Computed values

An O atom (bonded to 3 In and 1 Ga; 3.37 Å from the defect) at an O vacancy (charge 0; the missing O was bonded to 3 In; nearest metals In at 1.7 Å, In at 1.9 Å, In at 2.6 Å, Ga at 3.4 Å and Ga at 3.5 Å) in amorphous In-Ga-O with In:Ga = 1:1 was studied in r2SCAN meta-GGA (remark: not checked against measurements; a learned potential made the glass; with the core hole its sign may differ), where its initial-state O 1s core-level shift (CLS) from the mean O binding energy in the defect-free film equals 0.40 eV and its O 1s BE shift (initial state only, same atom, defective minus pristine) equals 0.08 eV.